Task: estimate the PBEsol result for a two-dimensional structure of NbSI2 (remark: doubtful).
Answer: hole effective mass (harmonic mean over directions) 4.398 m₀

Q: What does PBE give for rhombohedral InGaAl2O6 (space group R3, #146) (+3% uniaxial strain along [11-20]) (remark: doubtful)?
A: The hole effective mass (harmonic mean over directions) is 1.681 m₀.

Task: estimate the PBE result for monoclinic Al6P2As3Sb (space group Cm, #8) (+0.8% uniaxial strain along [001]).
Answer: hole effective mass (harmonic mean over directions) 0.287 m₀, total energy per atom referenced to zero strain 0.608 meV per atom and uniaxial tensile stress (negative in compression) 1.033 GPa

Task: estimate the TPSS result for tetragonal Lu2ScAlO6 (space group I4/m, #87) (remark: doubtful).
Answer: hole effective mass (harmonic mean over directions) 1.031 m₀

Q: What does PBE give for trigonal Ga2AlN3 (space group P3m1, #156)?
A: The hole effective mass (harmonic mean over directions) is 0.588 m₀.

Task: estimate the r²SCAN result for tetragonal HfZr2TiO8 (space group I-42m, #121).
Answer: hole effective mass (harmonic mean over directions) 1.667 m₀

Q: What does rVV10 give for orthorhombic HfGeTi2O8 (space group Pmm2, #25) (-1% biaxial strain in the (001) plane)?
A: The hole effective mass (harmonic mean over directions) is 2.229 m₀, the total energy per atom referenced to zero strain is 2.570 meV per atom and the half-trace of the in-plane stress tensor (compression negative) is -3.558 GPa.

Task: estimate the r2SCAN+D3(BJ) result for Na3V6N11 (space group P4bm) (+2.4% biaxial strain in the (100) plane).
Answer: hole effective mass (harmonic mean over directions) 1.754 m₀

Q: What does PBE give for trigonal LiNbO3 (-3% uniaxial strain along [11-20])?
A: The hole effective mass (harmonic mean over directions) is 1.853 m₀.

Task: estimate the r²SCAN result for Y2NBr3 (space group Ibam) (at 1.5 GPa).
Answer: hole effective mass (harmonic mean over directions) 0.664 m₀

Task: estimate the PBEsol result for monoclinic SrC2N2Se2 (space group C2/c, #15) (remark: doubtful).
Answer: hole effective mass (harmonic mean over directions) 1.701 m₀

Task: estimate the PBE result for trigonal Ge5Si7 (space group P3m1, #156).
Answer: hole effective mass (harmonic mean over directions) 0.145 m₀

Task: estimate the PBE result for rhombohedral AlInGa2O6 (space group R3, #146).
Answer: hole effective mass (harmonic mean over directions) 1.706 m₀

Task: estimate the GLLB-SC result for orthorhombic SnSi5 (space group Imm2, #44).
Answer: hole effective mass (harmonic mean over directions) 0.212 m₀

Task: estimate the PBE result for monoclinic Cd4SSeTe2 (space group Pm, #6).
Answer: hole effective mass (harmonic mean over directions) 0.183 m₀

Q: What does PBE give for YSc6InN8 (space group Cmmm)?
A: The hole effective mass (harmonic mean over directions) is 0.396 m₀.

Task: estimate the PBEsol result for orthorhombic ScNbO4 (space group Cmmm, #65) (on the lattice of YNbO4).
Answer: hole effective mass (harmonic mean over directions) 2.463 m₀

Q: What does r²SCAN give for 4H-SiC (space group P63mc) (-1% biaxial strain in the (11-20) plane)?
A: The hole effective mass (harmonic mean over directions) is 0.594 m₀.
In experiments on unstrained SiC (4H, P63mc), the hole mass is 1 m_e (density-of-states).

Q: What does PBEsol give for orthorhombic La2TiO5 (-2% biaxial strain in the (001) plane)?
A: The hole effective mass (harmonic mean over directions) is 2.278 m₀, the total energy per atom referenced to zero strain is 6.433 meV per atom and the half-trace of the in-plane stress tensor (compression negative) is -3.332 GPa.

Q: What does PBE give for Cd6ZnSeTe6 (space group Cm)?
A: The hole effective mass (harmonic mean over directions) is 0.137 m₀.

Task: estimate the PBE result for triclinic Mg2Zn2S2SeTe (space group P1, #1) (-1% biaxial strain in the (001) plane).
Answer: hole effective mass (harmonic mean over directions) 0.449 m₀, total energy per atom referenced to zero strain 1.332 meV per atom and half-trace of the in-plane stress tensor (compression negative) -0.804 GPa

Task: estimate the PBEsol result for In2Te5 (space group I4/m).
Answer: hole effective mass (harmonic mean over directions) 0.291 m₀, G_VRH 15.26 GPa, E_VRH 36.39 GPa, stiffness matrix element C11 42.36 GPa and stiffness matrix element C12 3.51 GPa

Task: estimate the LAK result for monoclinic Al2B3N3P2 (space group Cm, #8) (at 5 GPa).
Answer: hole effective mass (harmonic mean over directions) 0.445 m₀

Task: estimate the PBEsol result for orthorhombic GaAl2N3 (space group Cmc2_1, #36) (+4.5% shear strain between [010] and [100]).
Answer: hole effective mass (harmonic mean over directions) 0.744 m₀, total energy per atom referenced to zero strain 7.982 meV per atom and τ 5.261 GPa

Task: estimate the PBEsol result for R-Nb2O5 (space group C2/m, #12).
Answer: hole effective mass (harmonic mean over directions) 1.964 m₀

Q: What does r²SCAN give for rhombohedral K2TaNbO6 (space group R3m, #160) (+0.75% biaxial strain in the (0001) plane) (remark: doubtful)?
A: The hole effective mass (harmonic mean over directions) is 1.634 m₀.

Q: What does rSCAN give for a two-dimensional structure of SnGe3Se4 (+1.6% biaxial strain in its plane) (remark: doubtful: it relaxed to a cell whose proportions differ from the given one's by over 8%)?
A: The hole effective mass (harmonic mean over directions) is 0.430 m₀, the total energy per atom referenced to zero strain is 2.930 meV per atom and the mean normal membrane stress (tension positive) is 0.690 N/m.

Q: What does LDA (VWN) give for anatase (TiO2) (-3% biaxial strain in the (110) plane) (remark: doubtful)?
A: The hole effective mass (harmonic mean over directions) is 1.347 m₀.
Experiment gives unstrained TiO2 (anatase, I41/amd) a hole mass of 0.8 m_e (298 K).

Task: estimate the r2SCAN+rVV10 result for GeSiS4 (space group P-4m2).
Answer: hole effective mass (harmonic mean over directions) 0.982 m₀, G_VRH 20.99 GPa, E_VRH 52.69 GPa, stiffness matrix element C11 173.3 GPa and stiffness matrix element C12 -5.19 GPa

Q: What does GLLB-SC give for monoclinic Fe2GeS2Se (space group Pc, #7) (-0.8% uniaxial strain along [001]) (remark: doubtful)?
A: The hole effective mass (harmonic mean over directions) is 0.545 m₀.

Task: estimate the GLLB-SC result for trigonal MgHg2BeS4 (space group P3m1, #156).
Answer: hole effective mass (harmonic mean over directions) 0.501 m₀

Task: estimate the r2SCAN+rVV10 result for orthorhombic Sn2BiTaO6 (space group Amm2, #38) (remark: doubtful).
Answer: hole effective mass (harmonic mean over directions) 0.720 m₀